Computed values

MnFeInGa (space group No. 47), -3% equibiaxial strain in (010), other strain components zero by HSE06 -> average DOS within approximately ±0.2 eV of the Fermi level 0.257 states/eV per atom, spin polarisation of the electronic states near the Fermi level 6.91 %, largest single-site spin moment (m_max) 4.123 μ_B, E_strain 22.54 meV atom⁻¹, half-trace of the in-plane stress tensor (compression negative) -7.881 GPa
CaMgAgAuCd (space group No. 20) by WC -> average DOS within approximately ±0.2 eV of the Fermi level 0.491 states/eV per atom
ZrPtPdZn (space group No. 216) by PBEsol -> average DOS within approximately ±0.2 eV of the Fermi level 0.587 states/eV per atom, mean magnitude of the group velocity on the Fermi surface 4.947 10⁵ m/s, C11 176.3 GPa, C12 176.1 GPa, C44 41.41 GPa, Drude plasma energy ħω_p averaged over directions 4.919 eV
Ga2Sb (space group No. 194), -1.2% uniaxial strain parallel to [0001] by LDA (remark: doubtful) -> average DOS within approximately ±0.2 eV of the Fermi level 0.432 states/eV per atom
Sc2CdSi2 (space group P4/mbm) by PBEsol -> average DOS within approximately ±0.2 eV of the Fermi level 0.348 states/eV per atom, GH 66.03 GPa, Young's modulus (Voigt–Reuss–Hill average) 161.9 GPa, C11 164.8 GPa, C12 61.31 GPa, C13 71.92 GPa
Zn3Ru (space group No. 194) by r²SCAN -> average DOS within approximately ±0.2 eV of the Fermi level 0.395 states/eV per atom
TaIr7 (space group Fm-3m) by LDA -> average DOS within approximately ±0.2 eV of the Fermi level 0.802 states/eV per atom
RhCu2In (space group P4/mmm), -1.2% uniaxial strain along [001] by r2SCAN+D3(BJ)-ATM+SOC -> average DOS within approximately ±0.2 eV of the Fermi level 0.246 states/eV per atom, mean magnitude of the group velocity on the Fermi surface 6.729 10⁵ m/s, E_strain 0.794 meV atom⁻¹, uniaxial stress (tension positive) -1.556 GPa
VRu2 (space group No. 71), +1.6% equibiaxial strain in (100), other strain components zero by MS2 -> average DOS within approximately ±0.2 eV of the Fermi level 1.316 states/eV per atom, mean magnitude of the group velocity on the Fermi surface 3.277 10⁵ m/s
ordered HgPbAs0.5PSb0.5 (space group No. 5) by HSE06 -> average DOS within approximately ±0.2 eV of the Fermi level 0.034 states/eV per atom
Cu3AlS4 (space group No. 121), uniaxially strained by +2.25% along [001], zero transverse strain by HSE06 -> average DOS within approximately ±0.2 eV of the Fermi level 0.584 states/eV per atom, E_strain 2.818 meV atom⁻¹, uniaxial stress (tension positive) 2.298 GPa
Y2AgSi (space group No. 225), at the lattice parameters of La2AgSi by LDA -> average DOS within approximately ±0.2 eV of the Fermi level 0.906 states/eV per atom, mean magnitude of the group velocity on the Fermi surface 2.737 10⁵ m/s
SrAlO3 (space group No. 221), shear strain of +4.5% between the [110] and [001] directions by WC -> average DOS within approximately ±0.2 eV of the Fermi level 0.724 states/eV per atom, E_strain 5.214 meV atom⁻¹, τ 3.567 GPa
VPdAl2 (space group No. 123) by WC -> average DOS within approximately ±0.2 eV of the Fermi level 0.691 states/eV per atom, mean magnitude of the group velocity on the Fermi surface 3.233 10⁵ m/s
YRhC2 (space group No. 38), uniaxially strained by +2% along [010], zero transverse strain by r²SCAN -> average DOS within approximately ±0.2 eV of the Fermi level 0.179 states/eV per atom, E_strain 5.711 meV atom⁻¹, uniaxial stress (tension positive) 6.739 GPa
L12 PdCu3 by LDA -> average DOS within approximately ±0.2 eV of the Fermi level 0.363 states/eV per atom, relative energy vs. the I4/mmm polymorph -8.59 meV atom⁻¹
ZrNb2CN2 (space group No. 107) by r2SCAN+SOC -> average DOS within approximately ±0.2 eV of the Fermi level 0.305 states/eV per atom
Mo4ZnSiC2 (space group No. 187), at the lattice parameters of Mo4ZnGaC2 by SOGGA11 (remark: doubtful: the average over energy may be far from the value at the Fermi level itself, and can even change the other way) -> average DOS within approximately ±0.2 eV of the Fermi level 0.480 states/eV per atom
CaLaNi (space group No. 107) by rSCAN -> average DOS within approximately ±0.2 eV of the Fermi level 1.029 states/eV per atom
Ni6Zn2C (space group No. 225) by revTPSS -> average DOS within approximately ±0.2 eV of the Fermi level 0.204 states/eV per atom
LaRu (space group No. 221) by WC -> average DOS within approximately ±0.2 eV of the Fermi level 0.775 states/eV per atom, Drude plasma energy ħω_p averaged over directions 5.905 eV, orientationally averaged ρλ figure of merit 9.050 10⁻¹⁶ Ω m²
InAu2Sb (space group Pm), +1.5% uniaxial strain along [010], other dimensions held by rev-vdW-DF2 -> average DOS within approximately ±0.2 eV of the Fermi level 0.418 states/eV per atom, mean magnitude of the group velocity on the Fermi surface 8.613 10⁵ m/s, E_strain 1.646 meV atom⁻¹, uniaxial stress (tension positive) 1.388 GPa
Fe2P-type Pt2Ge by HSE06 -> average DOS within approximately ±0.2 eV of the Fermi level 0.157 states/eV per atom
ordered TiS0.5Se0.5Te (space group No. 156) by vdW-DF-C09 -> average DOS within approximately ±0.2 eV of the Fermi level 0.459 states/eV per atom